rutile TiO2 ((100) film at -1% biaxial strain, space group Pnnm, the ideal rutile cell's axes) was studied in DFT-LDA (remark: the same calculation in r2SCAN+rVV10 missed its lab check; r2SCAN+rVV10 missed a lab check of how strain shifts anatase's soft mode; undoped rutile TiO2 comes out much too soft), where its soft-mode frequency along a equals 132 cm-1, its soft-mode frequency along b equals 148 cm-1, its soft-mode frequency along c equals 150 cm-1, its soft-mode share of the ionic permittivity along a equals 0.97, its soft-mode share of the ionic permittivity along b equals 0.96 and its soft-mode share of the ionic permittivity along c equals 1. An H atom (of a hydroxyl; nearest O at 0.972 and 2.32 Å; its O has Zn at 1.91 Å (which has 3 O), Ga at 1.95 Å (4 O)) at interstitial H (charge +1; as a hydroxyl; nearest metals Zn at 2.4 Å, Ga at 2.5 Å, Zn at 2.7 Å, Zn at 3.3 Å and Zn at 3.3 Å) in amorphous InGaZnO4 of low density (4.75 g/cm³) was studied in LAK on r2SCAN geometries (remark: such values missed their lab check, which had only other elements; a learned potential made the glass; includes a lasting rearrangement of the glass), where its quadrupole coupling C_Q of ²H equals 0.280 MHz and its field-gradient asymmetry η equals 0.07. Within PBE0-D3(BJ) on r2SCAN+rVV10 geometries, the reaction Si-O + HCl → Si-Cl + H-O of one molecule with one Si-O bond in amorphous organosilica (SiCOH) with a quarter of its siloxane linkages replaced by Si-CH2-Si (represented by Si32C16O48H32) (for one representative 1.62 Å Si–O bond, attacked Si coordinated by 3 O and 1 C, leaving O by 2 Si, Si–O–Si angle 142°) (remark: the glass is a bond-switching model; the attacked bond doesn't fully break) is found to have a computed gap of the cell at Γ (in the product) of 6.81 eV. A H–N defect pair (H_i–N_O) in monoclinic ZrO2 in P21/c, monoclinic (charge state +1, total spin 1/2, O site with CN = 3 (avg. O–Zr 2.09 Å), point group ≈ C1) was studied in HSE06 hybrid DFT (remark: this charge is never the stable one), where its net spin on all the H atoms equals 0.04 electrons, its net spin on all the N atoms equals 0.75 electrons, its net spin on all the O atoms equals 0.21 electrons and its net spin on all the Zr atoms equals 0.00 electrons. thermal ALD of Rh on Rh(111) from RhF6, then HCOOH (doses: 10 Pa for 2 s then 100 Pa for 10 s, with 5 s purges) was studied in a mean-field microkinetic model on r2SCAN+rVV10//rev-vdW-DF2 (worse than guessing on published processes) (remark: this model missed its lab check; saturation is unsure, as dense layers rebuild the surface; the slab's lower magnetic state isn't used; no growth of Rh, with solid RhF3 favoured; that may be false, as this functional puts deposition too far uphill), where its net Rh growth per cycle (100 °C) equals 0.00 atoms/nm². An O atom (bonded to 1 In and 2 Zn; 3.66 Å from the defect) at an O vacancy (charge +2; the missing O was bonded to 3 In; nearest metals In at 2.3 Å, In at 2.4 Å, In at 2.7 Å, Ga at 3.0 Å and Zn at 3.1 Å) in amorphous In-Ga-Zn oxide (In:Ga:Zn = 4:2:3) was studied in r2SCAN meta-GGA (remark: not checked against measurements; a learned potential made the glass; includes a lasting rearrangement of the glass; without the cell's charged background, about 0.2 eV higher per unit of positive charge; with the core hole its sign may differ), where its initial-state O 1s binding-energy shift (relative to its element's mean in the defect-free film) equals -0.12 eV and its initial-state O 1s binding-energy shift (relative to the same atom without the defect) equals 0.07 eV. Within HSE06-D3(BJ)//r2SCAN+rVV10 with a ωB97M-V cluster correction, the etch step (*N)SnF3 + H2O(g) → *NH + SnF3(OH)(g) (H2O breaking the last Sn-N back bond; once the site has reacted with 2 HF; Sn in place of the reacting Si atom; the site also has a dative bond to *NH; the site also has a dative bond to *NH2) on β-Si3N4(0001) surface with 6.0 NH2 groups and 6.0 NH groups per nm² (cell area 1.50 nm²) (remark: not checked against measurements) is found to have an adsorption energy before reaction (negative if bound) of -0.52 eV, a reaction energy (from the separated reactants to the separated products) of 1.67 eV, a reaction energy (from the separated reactants to the adsorbed products, before desorption) of -0.82 eV and a desorption energy of the gaseous product of 2.49 eV. Hf(NEt2)4 adsorbed on amorphous Al2O3 with 7.2 OH per nm² (coverage 0.45 per nm², intact) was studied in ωB97M-V//r2SCAN+rVV10 (remark: not checked against measurements; one small patch, and a learned potential made the glass; the surface is metastable, as it has a lower form; at best metastable, as a reacted form is lower in r2SCAN+rVV10), where its adsorption energy (negative if bound) equals -1.55 eV.